Simulation summary

As1 C4 Th3 (space group I-42m) by r2SCAN+rVV10 => volumetric mass density 8.88 g/cm^3, energy relative to competing phases 148 meV/atom, cohesive energy of the solid 7.20 eV atom⁻¹, Fermi-level density of states 0.61 per eV per atom
Ni2 O14 Re2 Sb1 V1 (space group P3) by r2SCAN+U+rVV10 => modulus of rigidity (G) 37 GPa, modulus of elasticity 93 GPa
Ag8MgAl7O16 (space group C2/m) by r²SCAN (remark: the magnetic order is undecided) => total magnetic moment per atom 0.03 Bohr magnetons per atom
CaCuBi (space group P63/mmc), (11-24) surface by r2SCAN+rVV10 => surface energy γ 0.81 J/m²
Bi1 S2 Sb1 Se2 (space group Cmc21) by r2SCAN+rVV10 => volume per atom 26.1 Å^3/atom
ZrAu (space group P4/nmm), (110) surface by r²SCAN => surface energy γ 1.52 J/m²
CuAl2VN4 (space group I-42m), (102) surface by r²SCAN => surface energy γ 2.31 J/m²
(001) Ir1 W1 surface (space group P2/m) by r²SCAN => r2SCAN molecular adsorption energy of H2O -0.38 eV
Ge1 Nb2 Se4 (space group P21/c) by r2SCAN+rVV10 => E_form -0.84 eV atom⁻¹
Mg2Pt5Ge (space group Pbam) by r²SCAN => E_form -0.74 eV atom⁻¹
TlCdClF2 (space group P4mm) by r2SCAN+rVV10 => volume per atom 20.7 Å^3/atom
Ba1 Rb1 Se4 V1 (space group Pnma) by r²SCAN => E_form -1.48 eV atom⁻¹